Ta-V-Mo-Ru compound TaVMoRu [F-43m, no. 216] by RPA@r2SCAN → enthalpy of formation -0.29 eV atom⁻¹
CuF3 [R-3c], +1.2% biaxial strain in the (10-10) plane by PET-OMAD-S+D3(BJ) (machine-learned potential) → strain energy 1.285 meV/atom, average in-plane stress (σ_xx + σ_yy)/2 (tensile > 0) 1.418 GPa
CaSn2 [P-3m1], +4.5% uniaxial strain along [11-20] by DFT-PBEsol (remark: without LO-TO splitting) → highest Γ-point phonon frequency 162 cm⁻¹
indium gallium arsenide (InGa2As3) [C222, no. 21] by DFT (r2SCAN) → mass density 5.395 g/cm^3, average distance from each atom to its closest neighbor 2.493 Å, a-axis lattice constant 5.810 Å, unit cell dimension b 17.42 Å, unit-cell edge length c 5.827 Å, ⟨d_NN⟩ (As site, 4-fold coordination) 2.520 Å
sodium lithium potassium iodide (NaLi2KI4) [I-42m, no. 121] by SevenNet-0 (machine-learned potential) → mean atomic volume 43.1 Å^3/atom
Ti-Nb-Al compound TiNb2Al9 [Fmmm, no. 69], at 2.5 GPa by optPBE-vdW → calculated E_g 0.00 eV
chalcopyrite CuInS2 [I-42d], +3% biaxial strain in the (001) plane by hybrid DFT (HSE06) → calculated E_g (direct) 1.179 eV, strain energy 8.115 meV/atom, average in-plane stress (σ_xx + σ_yy)/2 (tensile > 0) 1.963 GPa; vs measured: unstrained CuInS2 (chalcopyrite, I-42d): band gap = 1.5 eV
Au2LiZn4 [R-3m] by DFT (LDA) (remark: doubtful: it includes the strain energy of another functional's geometry) → enthalpy of formation -0.18 eV atom⁻¹
Lu-Hf-Zr compound LuHfZr2 [Cmmm, no. 65] by OFR2 (remark: doubtful: it includes the strain energy of another functional's geometry) → enthalpy of formation 0.09 eV atom⁻¹
Mg-In compound MgIn3 [Fmmm, no. 69] by DFT (LDA) → density of states within about 0.4 eV of the Fermi energy 0.414 states/eV per atom
Sc-Zr-Zn compound ScZrZn6 [P-6m2, no. 187] by AM05 → density of states within about 0.2 eV of the Fermi energy 0.393 states/eV per atom
NaSrLaBr6 [P3] by MACE-MPA-0 (machine-learned potential) → incompressibility 30 GPa
In4SbP3 [Cm, no. 8] by DFT (r2SCAN) → a-axis lattice constant 15.90 Å, unit cell dimension b 4.282 Å, unit-cell edge length c 7.411 Å, mass density 5.007 g/cm^3, average distance from each atom to its closest neighbor 2.595 Å, angle β between the conventional lattice vectors a and c 117.7 deg
dhcp Pd [P63/mmc], +1.6% uniaxial strain along [11-20] by hybrid DFT (HSE06) → calculated E_g 0.00 eV; vs measured: unstrained Pd (Fm-3m): band gap = 0 eV (a metal, no gap)
magnesium zinc oxide (MgZn2O3) [I-4m2, no. 119], -0.75% biaxial strain in the (110) plane by PET-MAD-S 1.6 (machine-learned potential) → orientation-averaged phonon thermal conductivity at 300 K 35.41 W/(m K), lattice thermal conductivity perpendicular to the c axis at 300 K 39.39 W/(m K), orientation-averaged phonon thermal conductivity at 300 K for isotopically pure material 38.53 W/(m K)
Ti-Nb-Ga compound TiNb2Ga [P42/mmc, no. 131], on the lattice of TiNb2Sn by DFT (r2SCAN) → average distance from each atom to its closest neighbor 2.694 Å, ⟨d_NN⟩ (Ga site, 12-fold coordination) 2.953 Å